Computed values

InGaZnO$_4$ (amorphous, quench rate = 3 K/ps), In atom (bonded to 5 O; 3.42 Å from the defect) at interstitial H (charge +1; as a hydroxyl; nearest metals Zn at 2.4 Å, Zn at 2.5 Å, In at 2.6 Å, In at 2.8 Å and Ga at 3.3 Å) | DFT (r2SCAN) (remark: such values missed their lab check, which had only other elements; a learned potential made the glass) | C_Q(¹¹⁵In): -189 MHz | EFG asymmetry parameter η: 0.41